DFT results

A (001) slab of Ba2SnO4 (barium orthostannate) [I4/mmm, No. 139] (13.4 Å film) was studied in HSE06@PBE, where its calculated lowest direct bandgap equals 3.836 eV.
SnTiSr2O6 [I4/m, No. 87] was studied in HSEsol, where its calculated lowest direct bandgap equals 4.587 eV.
O substituting for F in KAuF4 [I4/mcm] (1 in 16) was studied in PBEsol, where its net spin magnetic moment per cell equals 1.001 μB and its largest on-site spin moment equals 0.638 μB.
Within PBE, TiSiC2 [P3m1, No. 156] is found to have an a of 3.249 Å and a lattice parameter c of 5.158 Å.